Q: What does harmonic transition-state theory on optB88-vdW//rev-vdW-DF2 give for the reaction HI* → H* + I* on Ru(0001) precovered with 1.3 PhEt per nm² (1.59 nm² cell, PhEt: ethylbenzene) (remark: the same calculation in rev-vdW-DF2 missed its lab check on clean surfaces' barriers)?
A: The log10(kf/s⁻¹) at 200 °C is 11.0, the log10(kf/s⁻¹) at 300 °C is 11.3, the log10(kf/s⁻¹) at 400 °C is 11.5 and the log10 of the backward rate constant in site⁻¹ s⁻¹ at 300 °C and unit coverages is -6.9.